| Formula | Space group | Functional | Result |
|---|---|---|---|
| HfCo2Sn2 | Pmmn | DFT (r2SCAN) | Co–Sn nearest-neighbor distance 2.61 Å; Hf–Co nearest-neighbor distance 2.63 Å |
| Zr$_{4}$CuAg | No. 123 | DFT (r2SCAN) | Zr–Cu nearest-neighbor distance 2.85 Å; Zr–Ag nearest-neighbor distance 3.02 Å |